{"formula": "In2AlP2Sb", "sg": "Imm2", "case": "+1% uniaxial strain along [001]", "xc": "PBE0@PBE", "calculated smallest direct gap [eV]": 1.554}
{"formula": "Ti3NbC4", "sg": "P-43m", "case": "+1% uniaxial strain along [110]", "xc": "SevenNet-l3i5 (machine-learned potential)", "volume [Å³/atom]": 14}
{"formula": "ordered Hf0.5Zr0.5O2", "sg": "P-4m2", "case": "at 3 GPa", "xc": "DFT (PBE)", "volume [Å³/atom]": 11}
{"formula": "vacancy-ordered double perovskite Rb2SnBr6", "case": "-1.5% biaxial strain in the (110) plane", "xc": "DFT (PBEsol)", "volume [Å³/atom]": 33}